{"compound": "TaGe2", "system": "(0001) film, about 11 Å thick, with Al for the outermost Ge", "method": "PBEsol", "density of states within about 0.2 eV of the Fermi level [states/eV per atom]": 0.561}
{"compound": "Fe2CoAu", "space_group": "Pmmm", "system": "(110) surface, 6.5 Å film", "method": "PBE", "density of states within about 0.2 eV of the Fermi level [states/eV per atom]": 0.985, "largest spin moment on one atom [μB]": 2.904}
{"compound": "Pt2GeSi", "space_group": "Pmma", "system": "(100) surface, 9.9 Å film", "method": "RPBE", "density of states within about 0.2 eV of the Fermi level [states/eV per atom]": 0.182}
{"compound": "Sr-In compound SrIn2", "system": "slab model of the (10-10) surface, about 9 Å thick", "method": "WC", "remark": "doubtful", "density of states within about 0.2 eV of the Fermi level [states/eV per atom]": 0.850}
{"compound": "Ag", "space_group": "Fm-3m", "method": "PBE+D3(BJ)", "density of states within about 0.2 eV of the Fermi level [states/eV per atom]": 0.263, "mean Fermi velocity [10⁵ m/s]": 14.29}
{"compound": "fcc Sn(111) surface", "system": "8.4 Å film", "method": "r2SCAN", "density of states within about 0.2 eV of the Fermi level [states/eV per atom]": 0.437}
{"compound": "rock-salt HfC", "space_group": "Fm-3m, #225", "method": "r2SCAN", "density of states within about 0.2 eV of the Fermi level [states/eV per atom]": 0.118}
{"compound": "C40 TaSi2(0001) surface", "system": "4.4 Å film", "method": "revPBE", "density of states within about 0.2 eV of the Fermi level [states/eV per atom]": 0.598}